Calculated properties

Task: estimate the DFT-r2SCAN result for interstitial F diffusion in Hf (hafnium) [P6₃/mmc] (highest-energy TS for 3D migration, F neighbors: 3 Hf).
Answer: minimum F-Hf distance 2.07 angstrom, separation of the fluorine atom from the closest ideal F-neighboring hafnium lattice site 1.80 angstrom and jump length of F 2.07 angstrom

Q: What does DFT-r2SCAN give for a F interstitial defect in HfB₂ (hafnium diboride) [P6/mmm] (ground-state configuration, F adjacent to 3 Hf and 8 B)?
A: The minimum F-Hf distance is 1.98 angstrom, the minimum F-B distance is 2.02 angstrom and the separation of the fluorine atom from the closest ideal F-neighboring boron lattice site is 1.74 angstrom.